Compound, Space group, Theory, Remark, Result
AgPdPt2Sc4, R-3m, r2SCAN, "metallic, and in good metals electrons carry most of the heat", bulk over shear modulus 3.17; longitudinal sound speed 4.50 km/s; transverse sound speed 2.12 km/s; mean sound speed 2.39 km/s; Debye temperature 270 K; minimum lattice thermal conductivity 0.70 W/(m K)
Pt5Rh5Ru2, C2/m, r2SCAN, -, field gradient Vzz (Ru) -1.33 ×10²¹ V/m²; field gradient's asymmetry (Ru) 0.87; quadrupole coupling size (Ru) 14.8 MHz; highest NQR line (Ru) 3.99 MHz
SrIr3, R-3m, r2SCAN, -, interband ε2 (3 eV) 17; interband ε2 (5 eV) 7.2
Cu2Ga5La, Immm, r2SCAN, -, "electrons per atom (filled shells, La 5d) 2.2; band centre from the Fermi level (filled shells, La 5d) -2.74 eV; electrons per atom (filled shells, La 4f) 0.2; band centre from the Fermi level (filled shells, La 4f) -1.58 eV; electrons per atom (filled shells, Cu 3d) 9.7; band centre from the Fermi level (filled shells, Cu 3d) -3.98 eV"
O5SZr, C2/c, r2SCAN, -, "electrons per atom (filled shells, Zr 4d) 1.8; band centre from the valence band top (filled shells, Zr 4d) -3.00 eV; electrons per atom (filled shells, S 3p) 1.2; band centre from the valence band top (filled shells, S 3p) -6.70 eV; electrons per atom (filled shells, O 2p) 4.9; band centre from the valence band top (filled shells, O 2p) -2.81 eV"
NSnY2, P63/mmc, r2SCAN, -, calculated band gap with spin-orbit coupling 0.00 eV
BrCl6K2Re, P1, r2SCAN+rVV10, -, electron mass (at 3° from a) 1.3 m_e; electron mass (at 13° from the normal to the ab plane) 4.7 m_e
C10H16Br2N2O2S, P-1, r2SCAN+rVV10, -, mean Bader charge (C) 0.39 e; mean Bader charge (H) 0.10 e; mean Bader charge (O) -1.24 e; mean Bader charge (N) -1.27 e; mean Bader charge (S) 0.38 e; mean Bader charge (Br) -0.43 e
MnO6SbSr2, I4/m, r2SCAN+U, -, quadrupole coupling size (Mn) 16.6 MHz; highest NQR line (Mn) 4.97 MHz; field gradient Vzz (Sb) -10.1 ×10²¹ V/m²; field gradient's asymmetry (Sb) 0.00; quadrupole coupling size (Sb) 132 MHz; highest NQR line (Sb) 39.7 MHz
AlBaLaTe4, P21/m, HSE06, -, calculated least direct gap 1.63 eV; calculated band gap with spin-orbit coupling 1.09 eV; calculated least direct gap with spin-orbit coupling 1.57 eV
BaYSn2, P4/mmm, r2SCAN, -, energy of formation -0.74 eV per atom
Ba2SbAs, Cmcm, r2SCAN+rVV10, -, states at Fermi level with spin-orbit coupling 0.04 per eV per atom
LiSSbSe, Cc, r2SCAN, -, distance to the next valence band 0.05 eV
EuZrF7, P21, r2SCAN, -, magnetisation 0.48 T
Al3Co2Fe, P4/mmm, r2SCAN, -, resistivity times mean free path along worst axis 22.9 ×10⁻¹⁶ Ω m²
GePd3Pt4, I4/mmm, r2SCAN, -, interband ε2 (0.5 eV) 118; interband ε2 (0.75 eV) 93; interband ε2 (1 eV) 80; interband ε2 (1.25 eV) 58; interband ε2 (1.5 eV) 45; interband ε2 (2 eV) 23